compound & space group & case & functional & anion-site hydrogen adsorption energy ΔE$_{ads}$ [eV] \\
\hline
Rb2CeMnO4 & P2/m & (111) surface & r2SCAN+U & -0.30 \\
Li$_4$Mo$_3$O$_8$ (lithium molybdenum oxide) & C2 & (0 0 1) slab & r2SCAN+U & -0.45 \\
FeTiO$_3$ (iron titanium oxide) & Cc & (0 1 0) slab & r2SCAN+U & -0.21 \\
Magnéli phase V$_4$O$_7$ & - & (1 2 0) slab, on: anion, u: V 2 & r2SCAN+U with 2 eV on V & -1.13 \\
Zn$_2$V$_4$O$_9$ (zinc vanadium oxide) & C2/c & (0 0 1) slab, on: anion & r2SCAN+U & -0.30 \\
ScVO4 & P2/c & (010) surface, on: anion & r2SCAN+U & -0.73 \\
LiTaO$_3$ (lithium tantalum oxide) & Pnma & (0 1 1) slab & r2SCAN & 0.79 \\
Fe$_9$O$_{10}$ (iron oxide) & P$\bar{1}$ & (1 0 $\bar{3}$) slab & r2SCAN+U & -0.63 \\
Li$_4$Cr$_3$Ti$_3$Nb$_2$O$_{16}$ & Cm & (0 1 0) slab & r2SCAN+U & 0.37 \\
orthorhombic BiCrO$_3$ & - & (1 2 1) slab, on: anion & r2SCAN+U & -0.78 \\
Ba$_4$MnTiO$_8$ (barium manganese titanium oxide) & Cmmm & (0 1 0) slab, on: anion, u: Mn 0 Ti 0 & r2SCAN+U with 0 eV on Mn and 0 eV on Ti & -0.71 \\
Mg$_2$CoTa$_2$O$_8$ (magnesium cobalt tantalum oxide) & C2/c & (1 1 0) slab, on: anion & r2SCAN+U & -0.09 \\
Mg$_3$Co$_3$(AsO$_4$)$_4$ & P$\bar{1}$ & (0 1 0) slab, on: anion & r2SCAN+U & -2.86 \\
La$_{10}$Bi$_8$O$_{27}$ (lanthanum bismuth oxide) & P1 & (0 1 1) slab, on: anion & r2SCAN & -0.27 \\
Ba$_4$SnRu$_3$O$_{12}$ (barium tin ruthenium oxide) & R$\bar{3}$m & (10$\bar{1}$1) slab & r2SCAN & -0.88 \\
Ca$_2$CrNbO$_6$ (calcium chromium niobium oxide) & P2$_1$/c & (0 0 1) slab & r2SCAN+U & -0.21 \\